Simulation summary

Within r²SCAN, rhombohedral Mn$_3$AsO$_4$F$_3$ (R3) is found to have a maximum spin magnetic moment on a single atom of 4.540 Bohr magnetons.
Within GGA-PBE, Pb2CoWS6 (Fm-3m) (at 8 GPa) is found to have a maximum spin magnetic moment on a single atom of 0.838 Bohr magnetons.
A free-standing 2D crystal of NiSnO$_2$Cl$_2$ was studied in PBE+U, where its maximum spin magnetic moment on a single atom equals 1.731 Bohr magnetons.
orthorhombic Sr$_4$Cr$_2$O$_7$ (Cmce) was studied in PBE+U, where its maximum spin magnetic moment on a single atom equals 2.900 Bohr magnetons.
monoclinic TiVO$_4$ (P2$_1$/m) (biaxial ε$_∥$ = -3%, (100) plane) was studied in PBE+U, where its maximum spin magnetic moment on a single atom equals 1.004 Bohr magnetons.
tetragonal SrTi$_2$ZrO$_6$ (P4/mmm) (at p = 8 GPa) was studied in r²SCAN (remark: doubtful), where its maximum spin magnetic moment on a single atom equals 0.000 Bohr magnetons.
Within GGA-PBEsol, orthorhombic FeOF (iron oxyfluoride) (Pmn2$_1$) (biaxial ε$_∥$ = -1.2%, (001) plane) is found to have a maximum spin magnetic moment on a single atom of 3.524 Bohr magnetons, an E$_{strain}$ of 2.308 meV/atom and a mean in-plane stress σ$_∥$ (positive = tensile) of -2.041 GPa. Measurements on unstrained FeOF (tetragonal, P42/mnm) find an ordered moment of 4.8 μB (for Fe, neutron diffraction).
Within r²SCAN, Sr2RuBiO6 (Fm-3m) (remark: not the ground state) is found to have a maximum spin magnetic moment on a single atom of 2.175 Bohr magnetons.
Ba2CrO4 (Pnma) was studied in PBE+U, where its maximum spin magnetic moment on a single atom equals 1.950 Bohr magnetons.
tetragonal Ba$_2$FeNbO$_6$ (BFN) (P4/mmm) (at p = 7.5 GPa) was studied in PBEsol+U, where its maximum spin magnetic moment on a single atom equals 4.377 Bohr magnetons.
Within GGA-PBE, monoclinic MnZnSb$_2$O$_7$ (C2) (+0.8% uniaxial strain parallel to [010]) is found to have a maximum spin magnetic moment on a single atom of 4.420 Bohr magnetons, an E$_{strain}$ of 0.057 meV/atom and an axial stress under uniaxial loading (tensile positive) of 0.280 GPa.
sigma-nickel(II) pyrophosphate (P2$_1$/c) (biaxial ε$_∥$ = +2%, (001) plane) was studied in GGA-PBEsol (remark: not the ground state), where its maximum spin magnetic moment on a single atom equals 1.623 Bohr magnetons, its E$_{strain}$ equals 4.476 meV/atom and its mean in-plane stress σ$_∥$ (positive = tensile) equals 3.700 GPa.
Within r²SCAN, cubic V$_4$AlTe$_8$ (F$\bar{4}$3m) (lattice fixed to that of Nb$_4$AlTe$_8$) is found to have a maximum spin magnetic moment on a single atom of 1.989 Bohr magnetons.
Within mBJ, LiFeF4 (I41/amd) (at 2.5 GPa) (remark: not the ground state) is found to have a maximum spin magnetic moment on a single atom of 4.308 Bohr magnetons.
LaNdO3 (P3m1) was studied in r²SCAN, where its maximum spin magnetic moment on a single atom equals 2.656 Bohr magnetons.
monoclinic Sr$_2$CuCrF$_9$ (P2$_1$) was studied in PBE+U, where its maximum spin magnetic moment on a single atom equals 2.900 Bohr magnetons.